First-principles data

triclinic In<sub>2</sub>SeSH<sub>2</sub> (space group P1), 1/1 superlattice by r2SCAN+D3(BJ) => V/N 23.3 Å3/atom